Simulation summary

When a titanium interstitial in diamond cubic Si (lowest-energy configuration for each charge state) is calculated with r2SCAN, the minimum principal component of the elastic dipole tensor, charge state +2, Fermi level at the valence band maximum (positive for expansion) is 6.2 eV, the intermediate principal value of the elastic dipole tensor (positive = expansive) for charge state +2, Fermi level at the VBM is 6.2 eV and the highest elastic dipole principal value for the defect with charge +2, Fermi level at the top of the valence band (expansion positive) is 6.5 eV. When a hydrogen interstitial in zinc-blende Ge0.5Si0.5 (F-43m, No. 216) (ordered cell, defect charge +1) is calculated with HSE06 (remark: rough, as an atom is too loosely held to be harmonic), the on-site force constant of H along the softest direction is 0.4 eV/Å², the H self-force constant in the principal direction of intermediate stiffness is 0.4 eV/Å² and the on-site force constant of H along the stiffest direction is 15.5 eV/Å².